Compound	Symmetry	System	Method	Result	experimental value
monoclinic magnesium chlorite (Mg(ClO₂)₂)	No. 15	-	r²SCAN+rVV10	formation energy from the elements -0.76 eV/atom	-
orthorhombic CuGa₃P₂S₂	No. 31	-	r²SCAN	magnetization M 0.00 Bohr magnetons per atom	-
TiCoNiBe3	P-6m2	-	r²SCAN	formation energy from the elements -0.31 eV/atom	-
orthorhombic CHAsO	No. 31	-	r²SCAN	magnetization M 0.00 Bohr magnetons per atom	-
tetragonal CuOSeY	No. 129	-	LDA	formation energy from the elements -2.15 eV/atom	-
rhombohedral GaSSi	No. 166	-	r²SCAN	theoretical E_gap 1.41 eV	-
trigonal Ca₂NTl₈	No. 164	-	r²SCAN+rVV10	ωp (maximum over directions) 5.38 eV; ħω_p,max − ħω_p,min 4.01 eV	-
cubic GeIr₂Li	No. 225	-	r²SCAN	D_calc 15.10 g/cm³; E_coh 5.34 eV/atom; density of states at the Fermi level 0.213 per eV per atom	-
monoclinic Cl₂I₃K	No. 11	-	r²SCAN+rVV10	D_calc 3.73 g/cm³; E_coh 2.17 eV/atom	-
rhombohedral PMW (Pb₂MgWO₆)	No. 148	-	r²SCAN	D_calc 9.41 g/cm³; energy relative to competing phases 7 meV per atom; E_coh 5.33 eV/atom	Pb2MgWO6 (C2221): density 9190 kg/m³
rhombohedral CdCs₄P₂	No. 166	temperature: 300	Boltzmann equation in r²SCAN+rVV10	average lattice thermal conductivity at room temperature (r2SCAN+rVV10) 0.74 W/m·K	-
cubic LiMg₃Pd₄Sb₄	No. 215	-	r²SCAN	formation energy from the elements -0.64 eV/atom	-
trigonal Ca₂H₈RbRh	No. 164	-	r²SCAN	D_calc 2.40 g/cm³; energy relative to competing phases 31 meV per atom; E_coh 2.94 eV/atom	-
orthorhombic F₄K₂OTi	No. 62	-	r²SCAN+rVV10	magnetization M 0.00 Bohr magnetons per atom	-
β-dipotassium ditelluride	-	-	r²SCAN, of the electrons alone, at long wavelengths	birefringence 0.534; real part of the refractive index 2.154	-
tetragonal MgPt₅Si	No. 123	-	r²SCAN	intrinsic resistivity at 300 K 13.7 μΩ-cm	-
barytocalcite barium calcium carbonate	-	temperature: 300	Boltzmann equation in PET-MAD, on a structure that the potential relaxed and DFT didn't	average phonon thermal conductivity at room temperature from Boltzmann transport with an ML potential 1.17 W/m·K; lattice thermal conductivity along the most conductive direction at room temperature from the Boltzmann transport equation with a machine-learned potential 1.44 W/m·K; smallest principal value of the MLIP-based BTE lattice thermal conductivity tensor at room temperature 0.92 W/m·K; MLIP-based Boltzmann-transport lattice thermal conductivity anisotropy (highest/lowest direction) at room temperature 1.56; Tr(κL)/3 of the isotope-pure crystal at room temperature from the phonon Boltzmann equation with an ML interatomic potential 1.19 W/m·K; average fractional linewidth Γ/ω at room temperature from the phonon BTE with an ML potential 7.5 %	-
orthorhombic F₂INaO	No. 63	-	r²SCAN	formation energy from the elements -1.56 eV/atom	-
monoclinic Be₂Cl₆Mg	No. 12	-	r²SCAN+rVV10	volume per atom 20.9 Å³ per atom	-
SrHg2Al2	I4/mmm	-	r²SCAN	D_calc 7.71 g/cm³; energy relative to competing phases -4 meV per atom; E_coh 2.34 eV/atom; density of states at the Fermi level 0.34 per eV per atom	-
hexagonal ClNa₃S	No. 186	-	r²SCAN+rVV10	static dielectric constant 4.8	-
wolframite indium orthotantalate	No. 13	-	HSE	formation energy from the elements -2.45 eV/atom	-
RbB5C	Pm	-	r²SCAN	D_calc 3.46 g/cm³; energy relative to competing phases 8 meV per atom; E_coh 5.72 eV/atom	-
hexagonal SSe₃Ti₃	No. 176	-	r²SCAN	vF (rms) 2.90 10⁵ m/s; plasma frequency anisotropy ωp,max/ωp,min 1.20	-
orthorhombic BrClZn	No. 24	-	r²SCAN+rVV10	volume per atom 26.5 Å³ per atom	-
tetragonal CdInLiMg	No. 139	-	r²SCAN	volume per atom 20.6 Å³ per atom	-
K3PdAs	Cmcm	-	r²SCAN+rVV10	formation energy from the elements -0.32 eV/atom	-
orthorhombic NaNbS₃	No. 33	-	r²SCAN+rVV10	heavier-carrier mean m* 1.03 m_0	-
cubic Cl₆GaIn₂Sc	No. 225	-	r²SCAN+rVV10	D_calc 3.22 g/cm³; energy relative to competing phases 107 meV per atom; E_coh 3.54 eV/atom	-
rhombohedral B₂NaO₆Sb	No. 148	-	r²SCAN	magnetization M 0.00 Bohr magnetons per atom	-
tetragonal rhenium nitride tetrachloride (ReNCl₄)	No. 79	-	rev-vdW-DF2	theoretical E_gap 0.90 eV	-
rhombohedral B₂Na₂O₆Ti	No. 148	-	r²SCAN	D_calc 3.12 g/cm³; energy relative to competing phases -3 meV per atom; E_coh 5.99 eV/atom	-